{"compound": "Ca3MgS4", "space_group": "No. 65", "method": "r²SCAN", "density [g/cc]": 2.598, "average nearest-neighbour interatomic distance [Å]": 2.755, "a [Å]": 7.898, "b-axis length [Å]": 11.18, "unit-cell edge length c [Å]": 3.950, "avg. distance from S to its 6 NNs [Å]": 2.794}
{"compound": "CrPd8", "space_group": "I4/mmm", "method": "GGA-PBEsol", "density [g/cc]": 11.65, "average nearest-neighbour interatomic distance [Å]": 2.691, "a [Å]": 8.186, "unit-cell edge length c [Å]": 3.844, "avg. distance from Pd to its 12 NNs [Å]": 2.728}
{"compound": "Hf2Ir6B", "space_group": "No. 225", "method": "r²SCAN", "density [g/cc]": 19.36, "average nearest-neighbour interatomic distance [Å]": 2.247, "a [Å]": 8.050, "avg. distance from Hf to its 12 NNs [Å]": 2.847}
{"compound": "Pd10Au2InBi3", "space_group": "No. 47", "method": "r²SCAN", "density [g/cc]": 13.07, "average nearest-neighbour interatomic distance [Å]": 2.860, "a [Å]": 5.901, "b-axis length [Å]": 5.936, "unit-cell edge length c [Å]": 7.975, "avg. distance from In to its 12 NNs [Å]": 2.873}
{"compound": "SnSi", "space_group": "P21", "method": "GGA-PBEsol", "density [g/cc]": 5.394, "average nearest-neighbour interatomic distance [Å]": 2.537, "a [Å]": 6.116, "b-axis length [Å]": 6.141, "unit-cell edge length c [Å]": 7.219, "conventional-cell β [deg]": 90.40}
{"compound": "ordered YAgSe0.5S0.5Te", "space_group": "No. 8", "method": "r²SCAN", "density [g/cc]": 5.942, "average nearest-neighbour interatomic distance [Å]": 2.792, "avg. distance from Se to its 7 NNs [Å]": 3.037, "avg. distance from S to its 7 NNs [Å]": 3.038}
{"compound": "Lu3NbO7", "space_group": "No. 63", "method": "HSE", "density [g/cc]": 8.726, "average nearest-neighbour interatomic distance [Å]": 2.063, "a [Å]": 10.39, "b-axis length [Å]": 7.246, "unit-cell edge length c [Å]": 7.377, "avg. distance from Lu to its 4 NNs [Å]": 2.250}
{"compound": "Zr2TaNb2VN2", "space_group": "No. 107", "method": "r²SCAN", "density [g/cc]": 8.786, "average nearest-neighbour interatomic distance [Å]": 2.287, "a [Å]": 4.653, "unit-cell edge length c [Å]": 21.93, "mean nearest-neighbor distance d_NN(Ta) [Å]": 2.428, "mean nearest-neighbor distance d_NN(V) [Å]": 2.380}